DFT results

Calculations on NaMgP (space group P4/nmm, tetragonal) with DFT-r2SCAN yield an E_f of -0.8 eV/atom. Calculations on Sr2BC2N2(CN) (space group Cm, monoclinic) with DFT-r2SCAN yield an E_f of -0.4 eV/atom. With DFT-r2SCAN, we obtain for NaMgCd3P3 (space group R-3m) an E_f of -0.4 eV/atom. Experimentally, Al2SiO5 (phase not stated) has a formation enthalpy of -2590.3 kJ/mol (298 K). Calculations on Al2SiO5 (space group Cc, monoclinic) with r2SCAN0 yield an E_f of -3.3 eV/atom. With DFT-r2SCAN, we obtain for Ba2Zr3O8 (space group C2/m) an E_f of -3.5 eV/atom. With r2SCAN+rVV10, we obtain for Mo3TeS3 (space group R-3, rhombohedral) an E_f of -0.7 eV/atom. Calculations on CaSiS3 (space group P2_12_12_1, orthorhombic) with r2SCAN+rVV10 yield an E_f of -1.4 eV/atom. Measurements on Ba2MgUO6 (Fm-3m) find a formation enthalpy of -3245.9 kJ/mol, or -3.3641 eV/atom (perovskite type, 298.15 K, solution calorimetry). Calculations on double perovskite Ba2MgUO6 with DFT-r2SCAN yield an E_f of -3.3 eV/atom. With DFT-PBE, we obtain for TlMgAlF6 (space group Imma, orthorhombic) an E_f of -3.2 eV/atom. Calculations on ReF5 (space group I4/m) with DFT-r2SCAN yield an E_f of -2.3 eV/atom. Calculations on Li4CuOF4 (space group P4/nmm, tetragonal) with DFT-r2SCAN yield an E_f of -2.6 eV/atom. Calculations on TaPt2Cu (space group I4/mmm, tetragonal) with DFT-r2SCAN yield an E_f of -0.6 eV/atom.